Calculated properties

- RhCl(PF₃)₂* dissociation to Rh(PF₃)₂* + Cl* on Al/Rh(211) with 5.6 Al atoms/nm², in-plane cell area 1.78 nm²: harmonic transition-state theory on rev-vdW-DF2 (remark: this method missed its lab check on clean surfaces' barriers; an adsorbed state may be short-lived; it may split as it lands; may be too fast, as any rise to the separated fragments isn't counted) log10 of the forward rate constant in s⁻¹ (200 °C) 12.2, log10 of the forward rate constant in s⁻¹ (300 °C) 12.2, log10 of the forward rate constant in s⁻¹ (400 °C) 12.3
- amorphous indium gallium zinc oxide with an atomic ratio of In:Ga:Zn = 1:4:1, O atom (bonded to 1 In and 2 Ga at 1.82 to 2.10 Å) (the higher in coupling of 2 such), pristine structure from quench run 4: HSE06 on r2SCAN geometries (remark: such values missed their lab check; a learned potential made the glass) quadrupole coupling C_Q of ¹⁷O 6.38 MHz
- amorphous indium gallium zinc oxide with an atomic ratio of In:Ga:Zn = 5:1:6, O atom (neighbours Ga at 1.89 Å (which has 4 O), Zn at 1.96 Å (4 O), In at 2.24 Å (5 O), Zn at 2.27 Å (5 O)), defect-free quenched configuration #6, spectral broadening 1 eV, measured ZnO peak used as the energy calibration standard: r2SCAN with a full core hole (remark: such values missed their lab check; a learned potential made the glass) onset of the O K-edge absorption (where the cross-section reaches 0.25 Mb) 532.29 eV, centroid of the O K-edge absorption (over 528 to 548 eV) 538.32 eV, peak energy of the O K-edge absorption (the only peak) 535.0 eV
- SiO₂ on Si₀.₅Ge₀.₅(001) pseudomorphic to Si, Si atom (bonded to 1 H at 1.67 Å, 1 O at 1.70 Å, 2 Si at 2.31 to 2.32 Å and 1 Ge at 2.36 Å; bonded to the added H; 2.5 Å into the Si0.5Ge0.5 from the interface) at interstitial H (charge -1; 3.3 Å into the Si0.5Ge0.5 from the interface) in a stack: r2SCAN ΔSCF on HSE06 geometries (remark: atoms' shifts narrowly missed their lab check; one small model of the interface; the alloy is an ordered stand-in; the frozen core made Si's shifts 12% too large in test molecules) core-level Si 2p binding-energy shift (relative to the mean line inside the Si0.5Ge0.5 without the defect) -0.47 eV
- reaction SiH₃SiH* → SiH₃* + SiH* on Mo/Si-terminated tetragonal MoSi₂(110): RPBE//rev-vdW-DF2 activation barrier from the adsorbed reactant 0.60 eV
- reaction Ru(C2H5)Cp(CO)2* → Ru(C2H5)Cp(CO)* + CO* on Ru(0001) precovered with 10.1 O per nm², in-plane cell area 1.59 nm²: rev-vdW-DF2 (remark: this method missed its lab check on clean surfaces' barriers) activation barrier from the adsorbed reactant 0.09 eV, energy of the transition state less that on the clean surface, both relative to the gas 1.54 eV
- Al₃Zr [I4/mmm], (Nᵢ–V(Zr)) defect complex, ZrAl3 prototype, tI16: r2SCAN + defect scattering theory (remark: not checked against measurements; another form has nearly the same energy) residual resistivity in the dilute limit (averaged over directions) 46.5 μΩ cm per at.%, residual resistivity in the dilute limit (along a) 34.6 μΩ cm per at.%, residual resistivity in the dilute limit (along c) 70.5 μΩ cm per at.%
- product complex of the gas-phase protolysis Ta((CH3)3CN)(N(CH3)2)3 + N2H4 → Ta((CH3)3CN)(N(CH3)2)2(NH2NH) + HN(CH3)2, total electron spin 0: ωB97X-D3(BJ) H-N distance (bond that the reaction forms) 1.02 Å, H-N Mayer bond order (bond that the reaction forms) 0.95
- amorphous indium gallium zinc oxide with an atomic ratio of In:Ga:Zn = 2:1:3, In atom (with a share of the trapped electrons; neighbours O at 2.20, 2.22, 2.23 and 2.48 Å; nearest metal Ga at 2.67 Å; 2.86 Å from the defect) at interstitial H (charge -1; as a hydroxyl; nearest metals In at 2.5 Å, In at 2.5 Å, Zn at 2.9 Å, In at 2.9 Å and Zn at 3.0 Å): DFT-r2SCAN (remark: a learned potential made the glass; metals trap two of the electrons, and in HSE06 such forms are almost never as stable as charge +1; includes a lasting rearrangement of the glass) gain of s electrons in the atom's sphere (relative to the same atom without the defect) 0.10
- NbOClI monolayer, NbOI₂ structure type, alternately Cl- and I-bridged, dimerized across Cl, homogeneous polarization reversal with the lattice held fixed: DFT-PBEsol (remark: not checked against measurements) switching barrier 3.13 meV per 8-atom cell
- otherwise adsorbate-free Si₀.₅Ge₀.₅(001) 2×1 surface, epitaxially strained to Si (−2.0%), reaction NH* → N* + H* (decomposition of an adsorbed fragment; the group's H moves to a surface Ge atom that is bonded to its site) bridging neighbouring atoms of two dimers in one row (Si and Si), A = 2.36 nm² per surface cell: transition-state theory on r2SCAN+rVV10 (remark: this method missed its lab check on barriers; one random arrangement of the alloy; the surface rearranged as it relaxed) log10 of the rate constant of crossing the barrier in s⁻¹ (400 °C) -1.2, log10 of the rate constant of crossing the barrier in s⁻¹ (600 °C) 2.1, log10 of the rate constant of crossing the barrier in s⁻¹ (800 °C) 4.2, log10 of the rate constant of crossing the barrier in s⁻¹ (1000 °C) 5.6
- gaseous IrCp(CO)(NCMe), name: (acetonitrile)(carbonyl)(cyclopentadienyl)iridium: binary-encounter-Bethe (BEB) theory on Hartree-Fock orbitals with an ωB97M-V threshold (remark: not checked against measurements) peak total electron-impact ionization cross section 24.5 Å², electron energy at the peak of the ionization cross section 79 eV
- anatase TiO2 [I41/amd], N on O's site next to Y on Ti's site, charge -1, spin 1/2, about C2v symmetry, nucleus: Y with 5 O at 2.12 to 2.24 Å and 1 N at 2.34 Å, part of the defect, 2.34 Å from the atom with the most spin: r2SCAN on HSE06 geometries (remark: this charge is never the stable one; the isotropic part lacks core polarization) isotropic ⁸⁹Y hyperfine coupling a 3.43 MHz, axial ⁸⁹Y hyperfine coupling b (A∥ = a + 2b) -0.76 MHz
- breakup of surface-bound HCOOH into adsorbed HCO and OH fragments on the (110) face of molybdenum already carrying 7.1 CO per square nanometer, in-plane cell area 1.12 nm²: r2SCAN+rVV10//rev-vdW-DF2 (remark: not checked against measurements; the layer rearranges into a higher form than its reference, and a lower one may exist) reaction energy (each species adsorbed separately) -1.56 eV
- α-cristobalite SiO₂(101) with a single-silanol density of 4.9 nm⁻², reaction O-H* + SiMe2Cl2 → O-SiMe2Cl* + HCl (first ligand exchange), in-plane supercell area of 1.63 nm²: HSE06-D3(BJ)//r2SCAN+rVV10 lowest unoccupied level of the slab (after the step, with any gaseous product gone, relative to vacuum) -1.14 eV
- zinc-blende AlAs, Pᵢ: DFT-HSE06 (remark: a lower state may be missing; the guest may have taken a host atom's site; a charge may not be stable; a further charge may be stable; this method missed its lab check) highest stable charge 3 e
- In on Al's site near the interface of amorphous Al2O3 on amorphous InGa3Zn2O8, 0.0 Å into the amorphous InGa3Zn2O8 from interface 2, at a site bonded to 4 O: DFT-HSE06 (remark: one site in one model; a metastable level; this method missed its lab check) transition level above valence band of amorphous InGa3Zn2O8 (+1/0) 1.05 eV, transition level below conduction band of amorphous InGa3Zn2O8 (+1/0) 1.81 eV, transition level above valence band of amorphous Al2O3 (+1/0) 0.67 eV, transition level below conduction band of amorphous Al2O3 (+1/0) 4.76 eV
- Ta₂N [P3̄1m], Cᵢ, another low-energy site, C takes the site of one N and kicks it out, C with 6 Ta neighbors and 0.04 Å from the nearest ideal N site, host N off-lattice: DFT-r2SCAN vibrational energy ħω of C in the fixed host (lowest of three modes) 83 meV, vibrational energy ħω of C in the fixed host (middle of three modes) 86 meV, vibrational energy ħω of C in the fixed host (highest of three modes) 87 meV
- hydroxylated α-Al₂O₃(0001) slab carrying 15.3 bridging OH groups per square nanometer of surface, O atom (in a molecule with no bond to the surface; bonded to H and P; donating an H bond to O; one of 2 alike) of intact adsorbed BuPO3H2, areal coverage of 0.73 per square nanometer: HSE06 ΔSCF on r2SCAN+rVV10 geometries (remark: not checked against measurements) core-level O 1s binding-energy shift (relative to O bonded to H and P in gaseous BuPO3H2) -2.73 eV
- reaction of [Cr(CH₃N₅)(OH)(H₂O)₄]²⁺ with CH₂N₅⁻ in water to give [Cr(CH₃N₅)₂(OH)₂(H₂O)₂]⁺ and H₂O, ligand, in any protonation state: 5-aminotetrazolate: r2SCAN-D4/SMD//B3LYP-D4 with 12 explicit outer waters (remark: the same calculation in ωB97M-V/SMD missed its lab check; the method's mean absolute error on like measurements is 2.9 log units) log10 of the binding constant at 25 °C 6.2
- the reaction Si2Cl6* → SiCl2SiCl3* + Cl* on Si-terminated ZrSi2(021) (axes c < a < b): RPBE//rev-vdW-DF2 (remark: DFT didn't follow the whole path) energy of the transition state relative to the gas-phase reactant 1.20 eV
- zinc-blende InP, Ga(P), charge -1, spin 1/2, about C1 symmetry, nucleus: In with 1 Ga at 2.53 Å and 3 P at 2.57 to 2.61 Å, 2.53 Å from the atom with the most spin: r2SCAN on HSE06 geometries (remark: the isotropic part lacks core polarization; in a test radical the isotropic part was over 25% off the all-electron value) isotropic ¹¹⁵In hyperfine coupling a 75.4 MHz, axial ¹¹⁵In hyperfine coupling b (A∥ = a + 2b) 13.7 MHz
- a-Si₃N₄ surface model with NH₂ and NH terminations (areal densities of 4.3 and 4.3 nm⁻², respectively), band of the antisymmetric C-H stretch of CH3 bonded to N (the highest in wavenumber of 3 such; 2 modes per cell) at the reacting site after the step N-H* + Hf(NMe2)4 → N-Hf(NMe2)3* + HNMe2, in-plane cell area of 1.2 nm²: r2SCAN+rVV10 (remark: such values missed their lab check in r2SCAN+rVV10; one small patch, and a learned potential made the glass; the product may have lower forms) harmonic wavenumber (intensity-weighted mean) 3133 cm-1, anharmonic wavenumber (Morse estimate) 3004 cm-1, harmonic wavenumber with D in place of H 2320 cm-1
- M-phase (P21/c) Hf₀.₅Zr₀.₅O₂ (1̄11) film with 5 layers of metal ions and vacuum on both sides, alternating planes of hafnium and zirconium, subjected to a biaxial strain of -3%, pristine surfaces: r2SCAN on r2SCAN+rVV10 geometries (remark: not checked against measurements) magnitude of the difference between its faces' vacuum levels 0.12 eV